Calculated properties

Within HSE06 + SOC, electrons in Zn2Si2SbAs3 (C2) is found to have a Seebeck coefficient at 900 K (doping 1e+18 per cm³) of -574 μV/K, a Seebeck coefficient at 900 K (doping 1e+19 per cm³) of -385 μV/K, a Seebeck coefficient at 900 K (doping 1e+20 per cm³) of -234 μV/K and a Seebeck coefficient at 900 K (doping 1e+21 per cm³) of -115 μV/K.

Holes in cubic Ba<sub>2</sub>MgMoO<sub>6</sub> (Fm-3m) was studied in r2SCAN + SOC, where its Seebeck coefficient at 300 K (doping 1e+18 per cm³) equals 755 μV/K, its Seebeck coefficient at 300 K (doping 1e+19 per cm³) equals 557 μV/K, its Seebeck coefficient at 300 K (doping 1e+20 per cm³) equals 360 μV/K and its Seebeck coefficient at 300 K (doping 1e+21 per cm³) equals 173 μV/K.

Within r2SCAN, monoclinic Y<sub>2</sub>WO<sub>6</sub> is found to have an electronic permittivity of 4.48, an ionic permittivity of 15.4, a refractive index of 2.12, a birefringence of 0.098, a reflectance below the gap of 0.128 and an electronic polarisability of 14.4 Å³ per formula unit.

Al11O15N (P1) was studied in r2SCAN, where its electronic permittivity equals 3.08, its ionic permittivity equals 5.73, its refractive index equals 1.75, its birefringence equals 0.012, its reflectance below the gap equals 0.075 and its electronic polarisability equals 24.2 Å³ per formula unit.

orthorhombic Sr<sub>3</sub>GaP<sub>3</sub> (Cmce) (absolute temperature 600 K) was studied in r2SCAN+rVV10, where its lattice thermal conductivity within one 100 nm grain (a) equals 0.99 W/(m K), its lattice thermal conductivity within one 100 nm grain (b) equals 1.0 W/(m K) and its lattice thermal conductivity within one 100 nm grain (c) equals 1.0 W/(m K).

fibrous red P (P-1) (absolute temperature 600 K) was studied in r2SCAN+rVV10, where its frequency below which heat is carried in 100 nm grains (50%) equals 83 cm-1 and its frequency below which heat is carried in 100 nm grains (90%) equals 210 cm-1.

Within r2SCAN, orthorhombic Ba<sub>2</sub>Sc<sub>2</sub>O<sub>5</sub> (Pbam) is found to have a rms displacement at 298 K (Ba, a) of 0.084 Å, a rms displacement at 298 K (Ba, b) of 0.082 Å, a rms displacement at 298 K (Ba, c) of 0.078 Å, a rms displacement at 298 K (Sc, a) of 0.064 Å, a rms displacement at 298 K (Sc, b) of 0.065 Å and a rms displacement at 298 K (Sc, c) of 0.068 Å.

Within HSE06 + SOC, holes in trigonal Ba<sub>3</sub>Sc<sub>2</sub>WO<sub>9</sub> (P-3m1) is found to have a Seebeck coefficient at 900 K (doping 1e+18 per cm³) of 843 μV/K, a Seebeck coefficient at 900 K (doping 1e+19 per cm³) of 644 μV/K, a Seebeck coefficient at 900 K (doping 1e+20 per cm³) of 446 μV/K and a Seebeck coefficient at 900 K (doping 1e+21 per cm³) of 250 μV/K.

Within r2SCAN, orthorhombic BaSi<sub>6</sub>N<sub>8</sub> (Imm2) (absolute temperature 300 K) is found to have a frequency below which heat is carried (50%) of 141 cm-1 and a frequency below which heat is carried (90%) of 397 cm-1.

Within r2SCAN, MgPd2Sb (Fm-3m) is found to have a phonon-limited resistivity at 300 K of 30.0 μΩ cm.

Zn2Mn2Nb2O9 (P-3c1) was studied in r2SCAN+U (remark: without LO-TO splitting), where its top optical phonon equals 784 cm-1.

orthorhombic Y<sub>2</sub>Sn<sub>5</sub> (Pmmn) was studied in r2SCAN, where its rms displacement along one axis at 298 K (Y) equals 0.085 Å and its rms displacement along one axis at 298 K (Sn) equals 0.098 Å.

Within r2SCAN and r2SCAN+rVV10, monoclinic KTbGeS<sub>4</sub> (P2<sub>1</sub>) is found to have an electronic permittivity of 4.57, an ionic permittivity of 4.79, a refractive index of 2.14, a birefringence of 0.295, a reflectance below the gap of 0.131 and an electronic polarisability of 22.6 Å³ per formula unit.

Within r2SCAN + SOC, holes in cubic Y<sub>4</sub>C<sub>3</sub> (I-43d) (remark: The undoped crystal's own electrons and holes change the coefficient by 10 μV/K or more up to 10¹⁸ per cm³ at 900 K, and the second set's often at heavier doping and lower temperature too. Those values hang on the gap, and on giving electrons and holes the same relaxation time. r2SCAN usually makes a gap too narrow. HSE06 gives these bands a gap of 1.13 eV) is found to have a Seebeck coefficient at 300 K (doping 1e+18 per cm³) of 436 μV/K, a Seebeck coefficient at 300 K (doping 1e+19 per cm³) of 244 μV/K, a Seebeck coefficient at 300 K (doping 1e+20 per cm³) of 90 μV/K and a Seebeck coefficient at 300 K (doping 1e+21 per cm³) of 24 μV/K.

Holes in YMoB4 (Pbam) was studied in r2SCAN + SOC (remark: The undoped crystal's own electrons and holes change the coefficient by 10 μV/K or more up to 10¹⁸ per cm³ at 300 K, up to 10¹⁹ at 600 K and up to 10²⁰ at 900 K, and the second set's often at heavier doping and lower temperature too. Those values, of which some even have their sign reversed, hang on the gap, and on giving electrons and holes the same relaxation time. r2SCAN usually makes a gap too narrow. HSE06 gives these bands a gap of 0.54 eV), where its highest power factor over relaxation time (300 K) equals 16 ×10¹⁰ W/(m K² s), its highest power factor over relaxation time (600 K) equals 29 ×10¹⁰ W/(m K² s) and its highest power factor over relaxation time (900 K) equals 40 ×10¹⁰ W/(m K² s).

Electrons in BaAgInF6 (P312) was studied in r2SCAN + SOC, where its highest power factor over relaxation time (300 K) equals 3.2 ×10¹⁰ W/(m K² s), its highest power factor over relaxation time (600 K) equals 8.9 ×10¹⁰ W/(m K² s) and its highest power factor over relaxation time (900 K) equals 16 ×10¹⁰ W/(m K² s).